DFT results

| Formula | System | Theory | Remark | log10 of the rate constant of the forward reaction in s⁻¹ at 200 °C | log10 of the rate constant of the forward reaction in s⁻¹ at 300 °C | log10 of the rate constant of the forward reaction in s⁻¹ at 400 °C |
|---|---|---|---|---|---|---|
| reaction Rh(cod)(Cp)* → Rh(Cp)* + cod* on Rh(211) precovered with 11.2 H per nm² | 1.78 nm² cell, cod: 1,5-cyclooctadiene | harmonic transition-state theory on RPBE//rev-vdW-DF2 | an adsorbate's ring lies on the surface, and has nearly left its metal; DFT didn't follow the whole path; may be too fast, as any rise to the separated fragments isn't counted; the reactant is unbound in this method, so this means little | -8.3 | -4.5 | -1.9 |